DFT results

Crystal & Space group & System & Theory & Remark & Result \\
\hline
Ta(NtBu)(NEt2)3 adsorbed on hydroxylated β-Ga2O3(010), with 5.8 terminal OH and 5.8 bridging OH per nm² & - & coverage 0.49 per nm², intact & HSE06-D3//r2SCAN+rVV10 & not checked against measurements; at best metastable, as a reacted form is lower in r2SCAN+rVV10 & E$_{slab}$+ads − E$_{slab}$ − E$_{ads}$,free -1.30 eV \\
amorphous In-Ga mixed oxide with a molar In-to-Ga ratio of 1:5 & - & Ga atom (bonded to 4 O; 3.83 Å from the defect) at an O vacancy with one H 2.2 Å away (charge -1; as H on metal; the missing O was bonded to 3 Ga; the metals nearest to the vacant site are Ga at 1.5 Å, Ga at 1.6 Å, Ga at 2.2 Å, In at 3.2 Å and Ga at 3.4 Å) & r2SCAN & such values missed their lab check; a learned potential made the glass; metals trap two of the electrons, and in HSE06 such forms are almost never as stable as charge +1 & ⁷¹Ga quadrupole coupling constant (C_Q) 18.6 MHz; asymmetry parameter η of the electric field gradient tensor 0.14 \\
a-In–Ga–Zn–O with cation ratio In:Ga:Zn = 3:1:1 & - & O atom (bonded to 3 In; 2.11 Å from the defect) at interstitial H (charge +1; as a hydroxyl; nearest metals Zn at 2.4 Å, In at 2.6 Å, In at 2.7 Å, In at 2.8 Å and In at 3.4 Å) & LAK on r2SCAN geometries & such values missed their lab check; a learned potential made the glass & C_Q(¹⁷O) 2.92 MHz \\
GaEt3 adsorbed on bare GaAs(110) & - & coverage 0.74 per nm², reacted: split into GaC4H10 (on As) and C2H5 (on Ga), 1 Ga-C bond opened & ωB97M-V//r2SCAN+rVV10 & the same calculation in r2SCAN+rVV10 missed its lab check; other products may be lower & adsorption energy with surface reaction, referenced to the gas-phase molecule (exothermic negative) -1.71 eV \\
amorphous In-Zn mixed oxide with a molar In-to-Zn ratio of 1:5 & - & Zn atom (neighbours O at 1.86, 1.87 and 1.97 Å; nearest metal Zn at 2.91 Å; 2.49 Å from the defect) at an O vacancy (charge +2; the missing O was bonded to 4 Zn; nearest metals Zn at 1.9 Å, Zn at 2.2 Å, Zn at 2.5 Å, Zn at 2.5 Å and Zn at 3.3 Å) & HSE06 ΔSCF on r2SCAN geometries & not checked against measurements; a learned potential made the glass; without the cell's charged background, about 0.2 eV higher per unit of positive charge & Zn 2p core-level shift (CLS) from the mean Zn binding energy in the pristine film 1.21 eV \\
cubic magnesia & Fm$\bar{3}$m, #225 & nitrogen substituting for oxygen next to sodium substituting for magnesium (N$_\text{O}$–Na$_\text{Mg}$), global-minimum configuration found for each charge state & HSE06 & the supercell may bias an open shell's anisotropy; not checked against measurements & min eig(P$_{ij}$), elastic dipole tensor, q = -1, E$_F$ − E$_{VBM}$ = 0 (positive for expansion) 8.7 eV; second-largest principal value of the elastic dipole tensor P$_{ij}$ at q = -1 with the Fermi level at the valence band edge (positive sign for expansion) 9.1 eV; maximum principal elastic dipole, charge -1, E$_F$ − E$_{VBM}$ = 0 (positive for expansion) 9.1 eV \\
previously adsorbate-free (110) face of rutile-structure SnO$_2$ in which 2 bromine atoms take the place of each of 2.3 oxygen atoms per nm² & - & in-plane supercell area: 1.29 nm2 & r2SCAN+rVV10 & sensitive to the slab's thickness & initial mean Bader charge of surface Sn later bonded to 1 added Br 2.55 e; mean net atomic charge (Bader) after modification, surface Sn with 1 added Br neighbours 2.48 e; average initial length of the Sn–O back bonds left unbroken by the modification, for surface Sn atoms that bond to 1 added Br 2.081 Å; mean Sn–O back-bond length after modification, intact back bonds of surface Sn bonded to 1 added Br 2.067 Å \\
an As dangling bond (backed by two Ga and one In) near the interface of Al2O3 on In0.5Ga0.5As(110) & - & 1.0 Å into the In0.5Ga0.5As from interface 1, the upper (110) face of In0.5Ga0.5As against Al2O3, total charge 0, reaction: among the atoms of As• + HCl, a step that breaks As-Ga, Al-O, Al-O, Al-O, Al-Cl and O-H and forms As-Cl, Ga-O, Al-O, Al-H, O-Al, Al-O and Al-H & r2SCAN & one path at one site in one model; a more direct path may be much lower; may include a change elsewhere in the stack; the reactants have a lower arrangement; not checked against measurements & barrier for the forward reaction 2.12 eV \\